First-principles data

We ran vdW-DF-cx on tantalum-site tungsten (W_{Ta}) in Zr₃Ta₂C₅ (#12) (1 in 6) (remark: doubtful: it includes the strain energy of another functional's geometry) and found that its substitution energy is 1.57 eV. When Ti₂CoAl₃ (#194) is calculated with r2SCAN meta-GGA, the density of states within about 0.4 eV of the Fermi level is 0.614 states/eV per atom, the spin polarisation near the Fermi level is 6.35 % and the largest spin moment on one atom is 0.771 μB.